## PdPtZn₂ in P4/mmm, #123
r2SCAN meta-GGA results
lowest principal value of ρ_e-ph at 300 K from the r2SCAN functional: 2.64 μΩ cm
resistivity ratio of the least conductive to the most conductive direction at the r2SCAN level: 1.64
ρ_ph(77 K) from Ziman's formula with r2SCAN: 0.67 μΩ cm
temperature coefficient of resistivity (TCR) due to electron-phonon scattering at 300 K, calculated with r2SCAN: 0.351 % per K
r2SCAN Drude scattering time τ at 300 K: 25.6 fs
plasma energy ħω_p (r2SCAN): 7.31 eV

## NaMgNbO4 in P3
r2SCAN meta-GGA results
formation energy: -2.8 eV/atom

## KAg₂As in Pmmn, #59
HSE06 with spin-orbit coupling results
HSE06 band gap reduction due to spin-orbit coupling: 0.00 eV

## Na₄Mo₃O₁₀Cl₂ in Fmm2, #42
r2SCAN meta-GGA results
mass density: 3.54 g cm⁻³
ΔE vs. competing phases: 76 meV per atom
crystal binding energy relative to isolated atoms: 4.83 eV/atom